First-principles data

Experiment gives unstrained PbSe (NaCl type, Fm-3m) a zone-centre TO phonon of 44 cm⁻¹ (77 K). Calculations on rock-salt lead selenide ((111) biaxial strain, ε = +1%) with GGA-PBE (remark: without LO-TO splitting) yield a top optical phonon of 33 cm-1.

Calculations on NiAl2 [Immm] (-0.8% biaxial strain in the (001) plane) with r²SCAN yield a density of states within about 0.2 eV of the Fermi level of 0.258 states/eV per atom, a mean Fermi velocity of 7.526 10⁵ m/s, an energy relative to the unstrained cell of 0.823 meV/atom and a mean in-plane stress, positive in tension of -1.165 GPa.

Calculations on hexagonal Ge3N8Sn3 [#174] with GGA-PBE yield a volume of 14.7 Å³/atom.

Calculations on MgTiO3 [C2/c] with GGA-PBEsol (remark: doubtful) yield a hole mass (harmonic mean over directions) of 2.961 m_e.

With SevenNet-l3i5 (machine-learned potential), we obtain for rhombohedral Al2Cu2Ni [#160] a volume of 12.8 Å³/atom.

Calculations on Co5Cu [P-6m2] with SevenNet-0 (machine-learned potential) yield a shear modulus (Hill average) of 50.76 GPa, a Young's modulus (Hill average) of 140.6 GPa, an elastic constant C11 of 307.1 GPa, an elastic constant C12 of 193.8 GPa, an elastic constant C13 of 124.7 GPa and an elastic constant C33 of 329.0 GPa.

Calculations on orthorhombic Cd3MnTe4 [#25] with GGA-PBEsol yield a mean electron mass of 0.13 m_e.

Calculations on an ultrathin sheet of copper monotelluride (CuTe) with PET-OMAD-S (machine-learned potential) yield a lowest optical phonon at the zone centre (negative if imaginary) of 63.41 cm⁻¹.

Calculations on trigonal CGeSiSn [#156] (ε_[0001] = +3.6%, uniaxial) with GGA-PBEsol yield a density of states within about 0.2 eV of the Fermi level of 0.116 states/eV per atom, an energy relative to the unstrained cell of 15.90 meV/atom and a uniaxial stress, positive in tension of 7.408 GPa.

Calculations on rhombohedral P2PbSn [#160] with PET-OMAD-S+D3(BJ) (machine-learned potential) (remark: without LO-TO splitting) yield a top optical phonon of 375 cm-1.

Calculations on NaLaSn2O6 [I-42m] with GGA-PBE yield a computed band gap of 2.09 eV.

Calculations on tetragonal InRbS2 [#140] with r²SCAN yield a computed band gap of 2.72 eV.